First-principles data

[AM05] B1-MoN (Fm-3m): theoretical Eg = 0.00 eV [experiment: band gap = 0 eV (B1, a metal, no gap)]
[DFT-PBE] trigonal In3NPAs (#156), +0.75% uniaxial strain along [0001]: electronic density of states near the Fermi level (within about 0.2 eV) = 0.130 states/eV per atom, strain-induced change in total energy = 0.359 meV atom⁻¹, uniaxial tensile stress (negative in compression) = 0.793 GPa
[DFT (LDA)] triclinic Li3ScAs2Mo2O14 (#2): theoretical direct gap Eg,dir = 2.814 eV
[DFT-PBEsol] cubic CsPbBr3: Poisson's ratio νH in the Hill approximation = 0.322, longitudinal wave velocity of the polycrystalline aggregate = 2.650 km/s, transverse elastic wave velocity in the polycrystal = 1.357 km/s, Debye temperature from elastic constants = 131.7 K
[PET-MAD-S 1.6 (machine-learned potential)] InGaAs2 (Cm), -3% biaxial strain in the (001) plane, other dimensions held: strain-induced change in total energy = 21.29 meV atom⁻¹, average of the two in-plane principal stresses (tension taken as positive) = -4.749 GPa
[rev-vdW-DF2] hexagonal SbB3N4 (#187): mean atomic volume = 11.4 Å3/atom
[DFT-PBEsol] AgTaO3 (R-3c), +0.75% uniaxial strain along [0001]: theoretical Eg = 1.69 eV
[DFT-PBE] hexagonal NbCrSi (#189), -0.8% uniaxial strain along [11-20]: mean atomic volume = 14.0 Å3/atom